First-principles data

| Formula | Symmetry | Case | Theory | n-type PF_max (300 K, τ = 10 fs) [μW/(cm K²)] | Peak thermoelectric power factor (PF) for electrons along the most favorable axis at 300 K with a constant relaxation time of 10 fs [μW/(cm K²)] | n-type power factor anisotropy at 300 K (best-axis peak over worst-axis value at the same doping) | S (p-type, 10²⁰ cm⁻³, 300 K, constant τ) [uV/K] | Transport effective mass of holes for p = 10²⁰ cm⁻³ at 300 K [mₑ] | Fermi surface complexity factor at 300 K for a hole concentration of 10²⁰ cm⁻³ |
|---|---|---|---|---|---|---|---|---|---|
| AgIn2SbTe2 | I-4m2, #119 | temperature: 300, bands: hse06, doping: 20 | Boltzmann transport at a constant relaxation time (r2SCAN's bands fitted to HSE06's, with spin-orbit coupling) | 0.7 | 0.7 | 1.0 | 90 | 0.48 | 1.7 |